Computed values

MACE-MPA-0+D3(BJ) (machine-learned potential) predicts that tetragonal lithium metaarsenite (space group No. 129) has a minimum optical phonon frequency ω_min at the Γ point (imaginary modes negative) of -387.8 cm-1.
MACE-MPA-0 (machine-learned potential) predicts that hexagonal TaW₄ZrN₆ (space group No. 187) has a minimum optical phonon frequency ω_min at the Γ point (imaginary modes negative) of 52.51 cm-1.
MACE-MPA-0 (machine-learned potential) predicts that orthorhombic VRhCoIr (space group No. 47) has a minimum optical phonon frequency ω_min at the Γ point (imaginary modes negative) of 116.2 cm-1.
PET-OMat-S (machine-learned potential) predicts that rhombohedral Pd₆S (space group No. 166) has a minimum optical phonon frequency ω_min at the Γ point (imaginary modes negative) of -143.7 cm-1.
DFT (PBEsol) predicts that TaW2BC (space group Pmc21) has a minimum optical phonon frequency ω_min at the Γ point (imaginary modes negative) of 70.63 cm-1.
PET-OMat-S (machine-learned potential) predicts that orthorhombic Hf₃Co₄Ge₄ (space group No. 71) has a minimum optical phonon frequency ω_min at the Γ point (imaginary modes negative) of 83.21 cm-1.
PET-OMAD-S (machine-learned potential) gives TlCdSbBr6 (space group P312) a minimum optical phonon frequency ω_min at the Γ point (imaginary modes negative) of 17.68 cm-1.
MACE-MPA-0 (machine-learned potential) gives triclinic In₃Al₃P₂Sb₃As (space group No. 1) a minimum optical phonon frequency ω_min at the Γ point (imaginary modes negative) of 51.79 cm-1.
PET-OMAD-S (machine-learned potential) predicts that monoclinic HfMo₃N₄ (space group No. 12) has a minimum optical phonon frequency ω_min at the Γ point (imaginary modes negative) of 129.9 cm-1.
PET-OMat-S (machine-learned potential) gives cubic Pb₂FeH₆ (space group No. 225) a minimum optical phonon frequency ω_min at the Γ point (imaginary modes negative) of 58.03 cm-1.
PET-OMAD-S (machine-learned potential) predicts that rhombohedral Pb₂MgSn₂S₅ (space group No. 166) has a minimum optical phonon frequency ω_min at the Γ point (imaginary modes negative) of 38.65 cm-1.
HSE06 hybrid DFT predicts that hexagonal Hf₂Co₃Si (space group No. 194) has a minimum optical phonon frequency ω_min at the Γ point (imaginary modes negative) of 58.69 cm-1.
MACE-MPA-0 (machine-learned potential) gives monoclinic CoNi₂Ge₄ (space group No. 12) a minimum optical phonon frequency ω_min at the Γ point (imaginary modes negative) of 84.69 cm-1.
DFT (PBEsol) gives tetragonal Zn₂ScPN₄ (space group No. 82) a minimum optical phonon frequency ω_min at the Γ point (imaginary modes negative) of 161.4 cm-1, an average high-frequency dielectric constant of 6.163, a n∞ (orientational average) of 2.482 and a ne − no of 0.030.
PET-OMat-S (machine-learned potential) predicts that LaYFe2CGe2 (space group Cm) has a minimum optical phonon frequency ω_min at the Γ point (imaginary modes negative) of 100.5 cm-1.
MACE-MPA-0 (machine-learned potential) gives tetragonal Ce₂MnIr₄As₃ (space group No. 115) (remark: not the ground state) a minimum optical phonon frequency ω_min at the Γ point (imaginary modes negative) of 45.59 cm-1.
rVV10 gives C16H30Si2 (space group P-1) (at 1.5 GPa) (remark: doubtful: the cell isn't fully relaxed) a minimum optical phonon frequency ω_min at the Γ point (imaginary modes negative) of 64.78 cm-1.
HSE06+D3 predicts that C2H3P (space group Cmc21) has a minimum optical phonon frequency ω_min at the Γ point (imaginary modes negative) of 44.86 cm-1.
PET-OMat-S (machine-learned potential) predicts that Au3CuIn2 (space group P3m1) has a minimum optical phonon frequency ω_min at the Γ point (imaginary modes negative) of 32.95 cm-1.
PET-OMat-S (machine-learned potential) predicts that hexagonal DyFe₃B₂ (space group No. 191) has a minimum optical phonon frequency ω_min at the Γ point (imaginary modes negative) of 136.3 cm-1.
r2SCAN meta-GGA predicts that tetragonal UFe₄C₄ (space group No. 87) (remark: doubtful) has a minimum optical phonon frequency ω_min at the Γ point (imaginary modes negative) of 130.0 cm-1.
MACE-MPA-0 (machine-learned potential) gives tetragonal MnCo₄Fe₄ (space group No. 139) a minimum optical phonon frequency ω_min at the Γ point (imaginary modes negative) of 112.7 cm-1.
DFT (PBEsol) predicts that Ga2BN3 (space group Imm2) has a minimum optical phonon frequency ω_min at the Γ point (imaginary modes negative) of 177.3 cm-1.
DFT (PBEsol) gives pyrochlore sodium metatantalate a minimum optical phonon frequency ω_min at the Γ point (imaginary modes negative) of 28.20 cm-1, an average high-frequency dielectric constant of 4.375, a n∞ (orientational average) of 2.092 and a ne − no of 0.000.